DFT results

* Ru₂Si (ruthenium silicide) (Pnma, no. 62): DFT-r2SCAN density 9.81 g/cm³, energy above competing phases 39 meV/atom, cohesive energy 6.15 eV/atom, states at Fermi level 0.73 per eV per atom; vs experiment: density = 9.75 g/cm³ (orthorhombic)
* monolayer HfSe2 on Cr(110): r2SCAN+rVV10 with HSE06 band edges (remark: the sheet didn't stay whole; this method failed a lab check: a barrier's change between two contacts, against spectra) electron barrier 0.516 eV, hole barrier 0.620 eV
* monolayer WSSe (Se side down) supported on TiTe₂: r2SCAN+rVV10 with HSE06 band edges (remark: this method failed a lab check: a barrier's change between two contacts, against spectra) electron barrier 1.61 eV, hole barrier 0.318 eV
* vertical CaI₂/ZrSe₃ heterostructure of monolayers: r2SCAN+rVV10 with HSE06 band edges (remark: this method failed a lab check: barrier for holes) hole barrier from the lower sheet into the upper 1.31 eV